r2SCAN predicts that langasite-type SnGa5La3O14 has a crystallographic density Dx of 6.00 g/cm³ and a crystal binding energy relative to isolated atoms of 5.65 eV/atom.
r2SCAN gives orthorhombic lithium barium nickel germanide (LiBaNiGe) (space group No. 63) a crystallographic density Dx of 4.09 g/cm³, a crystal binding energy relative to isolated atoms of 3.34 eV/atom and a density of states at the Fermi level of 0.455 per eV per atom.
r2SCAN predicts that orthorhombic Mg2Rh intermetallic (space group No. 62) has a crystallographic density Dx of 5.10 g/cm³, a decomposition energy (negative if stable) of 28 meV/atom, a crystal binding energy relative to isolated atoms of 3.36 eV/atom and a density of states at the Fermi level of 0.39 per eV per atom.
r2SCAN gives tetragonal TiWTc2 intermetallic (space group No. 139) a crystallographic density Dx of 11.90 g/cm³, a decomposition energy (negative if stable) of 9 meV/atom, a crystal binding energy relative to isolated atoms of 6.74 eV/atom and a density of states at the Fermi level of 0.24 per eV per atom.
r2SCAN gives MoSiP (space group C2/m) a crystallographic density Dx of 5.71 g/cm³, a crystal binding energy relative to isolated atoms of 4.93 eV/atom and a density of states at the Fermi level of 0.119 per eV per atom.
r2SCAN gives trigonal Li3Pd2Ag intermetallic (space group No. 164) a crystallographic density Dx of 6.51 g/cm³, a decomposition energy (negative if stable) of 31 meV/atom, a crystal binding energy relative to isolated atoms of 2.94 eV/atom and a density of states at the Fermi level of 0.27 per eV per atom.
r2SCAN predicts that orthorhombic lanthanum silver silicide (LaAgSi2) (space group No. 63) has a crystallographic density Dx of 6.13 g/cm³, a decomposition energy (negative if stable) of -3 meV/atom and a density of states at the Fermi level of 0.25 per eV per atom.
r2SCAN predicts that orthorhombic titanium manganese germanide (TiMnGe) (space group No. 62) has a crystallographic density Dx of 6.42 g/cm³, a decomposition energy (negative if stable) of 30 meV/atom, a crystal binding energy relative to isolated atoms of 4.48 eV/atom and a density of states at the Fermi level of 0.22 per eV per atom.
r²SCAN+rVV10 gives double perovskite NbScBa2O6 a crystallographic density Dx of 6.10 g/cm³, a decomposition energy (negative if stable) of -93 meV/atom and a crystal binding energy relative to isolated atoms of 6.75 eV/atom.
r2SCAN predicts that rhombohedral thallium magnesium tantalum oxide (TlMgTa2O6) (space group No. 146) has a crystallographic density Dx of 9.23 g/cm³, a decomposition energy (negative if stable) of 320 meV/atom, a crystal binding energy relative to isolated atoms of 6.18 eV/atom and a density of states at the Fermi level of 0.24 per eV per atom.
PBEsol gives trigonal TiBCl (space group No. 164) a crystallographic density Dx of 3.71 g/cm³ and a density of states at the Fermi level of 0.25 per eV per atom.
r2SCAN predicts that LaB2N3 (space group Cm) has a crystallographic density Dx of 4.93 g/cm³ and a crystal binding energy relative to isolated atoms of 6.60 eV/atom.
PBEsol gives CsSn2 (space group P-3m1) a crystallographic density Dx of 5.07 g/cm³ and a density of states at the Fermi level of 0.47 per eV per atom.
r²SCAN+D4 predicts that orthorhombic Li3O2H2I (space group No. 59) has a crystallographic density Dx of 2.61 g/cm³ and a decomposition energy (negative if stable) of 21 meV/atom.
r²SCAN+rVV10 gives monoclinic CuTe2I (space group No. 14) a crystallographic density Dx of 5.62 g/cm³, a decomposition energy (negative if stable) of 37 meV/atom and a crystal binding energy relative to isolated atoms of 2.75 eV/atom.
vdW-DF3-opt2 gives hexagonal copper iodide (CuI) (space group No. 194) a crystallographic density Dx of 5.57 g/cm³ and a decomposition energy (negative if stable) of 43 meV/atom. When CuI (cubic, F-43m) is measured, the density is 5.62 g/cm³.